Q: What does r2SCAN+rVV10 give for the reaction In(CH3)2* → InCH3* + CH3* (decomposition of an adsorbed fragment; the group's CH3 moves to a surface Si atom that is three or more bonds from its site, and its In atom bonds to a surface Si atom that is two bonds from its site) at the two atoms of one dimer (Si-In(CH3)2 and Si-CH3) on otherwise clean 2×1 surface of fully strained Si0.5Ge0.5(001) on Si, in-plane strain −2.0% (in-plane supercell area 2.36 nm²) (remark: a state with two lone dangling bonds may have a lower, spin-polarized form; one random arrangement of the alloy; the initial surface has a lower form)?
A: The ZPE(final state) − ZPE(initial state) is 0.05 eV.

Q: What does PBE0-D3(BJ)/SMD//B3LYP-D4 with no outer waters give for the aqueous conversion of [Zn(C3H4N2)3(H2O)3]²⁺ (octahedral, singlet, ligand bound by 3 ring N, protonated at ring N ×3) to [Zn(C3H4N2)3(H2O)2]²⁺ (trigonal bipyramidal, singlet, ligand bound by 3 ring N, protonated at ring N ×3) (balanced by liquid water; ligand, in any protonation state: imidazole) (remark: not checked against measurements)?
A: The standard-state Gibbs free energy change (25 °C) is -17.7 kJ/mol.

Q: What does LAK on r2SCAN geometries give for an O atom (bonded to 2 In and 2 Ga; 2.31 Å from the defect) at interstitial H (charge +1; as a hydroxyl; nearest metals Ga at 2.5 Å, In at 2.6 Å, Ga at 2.6 Å, In at 2.6 Å and Ga at 2.7 Å) in amorphous In-Ga oxide (In:Ga = 1:5) (remark: such values missed their lab check; a learned potential made the glass)?
A: The ¹⁷O C_Q is 2.53 MHz.

Q: What does HSE give for the Pt–O complex (Pt_Si–O_i) in diamond cubic silicon (Fd-3m, no. 227) (charge-state-specific ground-state geometry)?
A: The formation energy relative to the unstrained crystal at -1.5% hydrostatic volume strain, charge -1, Fermi energy at the valence band edge is 94 meV, the formation energy relative to the unstrained crystal at +1.5% hydrostatic volume strain, charge -1, Fermi energy at the valence band edge is -92 meV, the formation energy shift for q = -1 at EF = EV under +2% in-plane biaxial strain on (001), energetically preferred orientation is -470 meV, the E_form(ε = -1%) − E_form(ε = 0), uniaxial σ ∥ [110], q = -1, EF = EV, lowest-energy orientation is -99 meV and the E_form(ε = +1%) − E_form(ε = 0), uniaxial σ ∥ [110], q = -1, EF = EV, lowest-energy orientation is -195 meV.

Q: What does r²SCAN give for an O vacancy with added H near the interface of SiO2 on the polar faces of 4H-SiC (5.0 Å into the amorphous SiO2 from interface 1, the Si face (0001) of 4H-SiC against SiO2) (remark: one site in one model; one charge is only metastable; the same calculation in HSE06 missed its lab check)?
A: The position of the 0/-1 charge transition level relative to the valence-band maximum of 4H-SiC is 2.78 eV.

Q: What does LAK on r2SCAN geometries give for a Ga atom (bonded to 5 O; 2.82 Å from the defect) at interstitial H (charge +1; as a hydroxyl; nearest metals Ga at 2.4 Å, Ga at 2.6 Å, In at 2.7 Å, Ga at 2.8 Å and Ga at 3.0 Å) in amorphous indium gallium zinc oxide with an atomic ratio of In:Ga:Zn = 2:3:1 (remark: such values missed their lab check; a learned potential made the glass)?
A: The ⁷¹Ga NMR quadrupolar coupling parameter C_Q is 10.6 MHz.

Q: What does HSE06 on r2SCAN geometries give for an In atom (bonded to 6 O; 3.02 Å from the defect) at interstitial H (charge -1; as a hydroxyl; nearest metals In at 2.5 Å, In at 2.6 Å, In at 2.8 Å, In at 2.8 Å and In at 3.0 Å) in amorphous In2O3 (remark: such values missed their lab check, which had only other elements; a learned potential made the glass; it may ionize in a larger cell; metals trap two of the electrons, and in HSE06 such forms are almost never as stable as charge +1; includes a lasting rearrangement of the glass)?
A: The C_Q(¹¹⁵In) is -250 MHz.

Q: What does ωB97M-V//r2SCAN+rVV10 give for the reaction Fe* + 3 F* + 3 Al(CH3)3(g) → Fe vacancy + Fe(CH3)3(g) + 3 AlF(CH3)2(g) at a top Fe atom (originally bonded to 5 F) on (01-12) FeF3 at the fivefold site (1.33 nm² slab cell) (remark: r2SCAN+rVV10 missed its lab check on which materials etch)?
A: The overall reaction energy, normalised to the number of atoms removed is 3.02 eV.